Calculated properties

r2SCAN+rVV10 gives a slab model of the orthorhombic Pca21 ZrO$_2$ (101) surface (free-standing, 8 cation layers) (c as the polar axis, 3 O removed from each side per 37 Å² cell, 2 F added for every O removed) (remark: not checked against measurements; it may have no barrier to the lower form; only metastable) a mean F–cation distance for 4-fold cation-coordinated F inside the film of 2.39 angstrom and a mean Bader charge on F with 4 cation neighbors, film interior of -0.81 e.